Calculated properties

Within r2SCAN-D4//ωB97X-D3(BJ), the gas-phase ion-pair formation e⁻ + InH2(tBu) → InH2⁻ + tBu⁺ + e⁻ (remark: not checked against measurements) is found to have a 0 K thermochemical threshold energy of 7.35 eV.

WF6 on Si0.5Ge0.5(100) with mixed Si–Ge dimers, OH on the Si end and H on the Ge end, on alternate sides of the row (undissociated, 0.82 molecules/nm²) was studied in r2SCAN+rVV10 (remark: not checked against measurements; one random arrangement of the alloy), where its binding energy to the surface (negative if bound) equals -0.65 eV.

Within HSE06 (relaxed in HSE06), interstitial O2 in amorphous In-Ga-O (In:Ga = 1:2) (averaged over sites bordering voids) (remark: a learned potential made the glass; not checked against measurements, and a related check on crystals missed) is found to have a (0/-2) thermodynamic transition level below the conduction band edge of 0.83 eV, a (0/-1) thermodynamic transition level below the conduction band edge of 0.99 eV and a (-1/-2) thermodynamic transition level below the conduction band edge of 0.67 eV.

The etch step (*Si)2(*SiF)Si• + COF2(g) → (*Si)2(*SiF)SiF + COF(g) (the dangling bond taking F from COF2) on F-terminated Si(100)-(2×1), one F per dimer atom (1.18 nm² surface cell) was studied in RPBE//r2SCAN+rVV10 (remark: r2SCAN+rVV10 missed its lab check on barriers; semilocal DFT tends to lower or remove radicals' barriers), where its activation barrier relative to the adsorbed state equals 1.11 eV, its ETS − E_separated reactants equals 1.27 eV, its reverse barrier from the adsorbed products equals 1.42 eV and its max_(i<j) (Ej − Ei) along the reaction path, including desorption equals 1.27 eV.

H out-diffusion at the Ir(100) surface (1.7 H atoms per nm², from the lowest-energy site 2.15–4.3 Å below the surface to the lowest-energy site up to 2.15 Å below it, without tunneling) was studied in r2SCAN+rVV10 + harmonic transition-state theory on rescaled rev-vdW-DF2 geometries and vibrations (remark: the real surface reconstructs, unlike this one), where its log₁₀ k (T = 200 °C, k in s⁻¹) equals 6.6, its log₁₀ k (T = 300 °C, k in s⁻¹) equals 7.6 and its log₁₀ k (T = 400 °C, k in s⁻¹) equals 8.3.

Within GGA-PBEsol, C diffusion in bulk hcp Ru (remark: the same calculation in r2SCAN missed its lab check) is found to have a migration barrier of the interstitial C of 1.58 eV.

Within PBE0-D3(BJ)//ωB97X-D3(BJ), the gas-phase dissociative ionization e⁻ + InH(OMe)2 → InH(OMe)⁺ + OCH3 + 2 e⁻ (remark: not checked against measurements) is found to have a 0 K thermochemical threshold energy of 9.89 eV.

tetragonal (P42/nmc) HfO2 with La on 6.25% of the cation sites and Nb on 6.25% of the cation sites (clamped to the polar phase's (001) plane at 0% biaxial strain, in its own lowest orientation, one quasi-random Hf28La2Nb2O64 cell) was studied in r2SCAN+rVV10 (remark: not checked against measurements; the tetragonal cell is distorted, and is tetragonal only on average), where its orientationally averaged ε∞ equals 4.81.

O migration by the interstitial mechanism in TiSi in Pnma (in the slowest direction, along [001]) was studied in r2SCAN+rVV10 + harmonic transition-state theory on rescaled r2SCAN geometries and vibrations (remark: not checked against measurements; most of the impurity would be trapped at vacancies, so a measured diffusivity would be lower), where its log₁₀[D(100 °C)/(m² s⁻¹)] equals -24.3, its log₁₀[D(400 °C)/(m² s⁻¹)] equals -16.3, its log₁₀[D(800 °C)/(m² s⁻¹)] equals -12.6, its diffusion activation energy Q (from the slope of the Arrhenius plot at 400 °C) equals 1.32 eV and its log₁₀[D₀/(m² s⁻¹)] at 400 °C equals -6.4.

Within HSE06 on r2SCAN geometries, an O atom (bonded to 3 Ga; 2.91 Å from the defect) at interstitial H (charge -1; as H on metal; nearest metals Ga at 1.6 Å, Ga at 2.1 Å, Ga at 2.8 Å, Ga at 2.8 Å and Ga at 3.5 Å) in amorphous Ga2O3 (remark: such values missed their lab check; a learned potential made the glass; usually not the lowest form at this charge) is found to have a C_Q(¹⁷O) of 4.98 MHz.

The reaction Si-C + HF → Si-F + H-C of one molecule with one Si-C bond in amorphous SiBCN with 8 at.% H (Si28B24N54C8H10 model) (one 1.82 Å Si-C bond singled out for a low TS, attacked Si center bearing 3 N and 1 C, outgoing C attached to 1 B and 2 Si with its other bonds 106° and 133° from the one that breaks) was studied in r2SCAN+rVV10 (remark: barely checked against measurements; the glass is a bond-switching model; other bonds change too; this glass's gap and easiest reactions may be those of defects; probably about 0.2 eV too low, to judge by coupled cluster on molecules; the attacked bond doesn't fully break; counted from a lower form of the glass), where its ΔE‡ (relative to the separated gas molecule and glass) equals -0.59 eV.

Within CCSD(T)//ωB97X-D3(BJ), the dissociative attachment of a free electron to CBr2 (gas phase, products CBr⁻ and Br) (remark: not checked against measurements) is found to have a 0 K thermochemical threshold energy of 1.19 eV.